Simulation summary

In_Hf defect near the interface between amorphous HfO2 and the amorphous In2O3 beneath it (layer: amorphous HfO2, distance from interface 1: 0.4 Å, bonded atoms: 6 O) was studied in HISS (remark: one site in one model; involves a charge at which the stack's own anions bond to each other; not converged with the cell's size; the same calculation in HSE06 missed its lab check), where its Et − Ev (+1/-1), a-In2O3 equals 2.01 eV.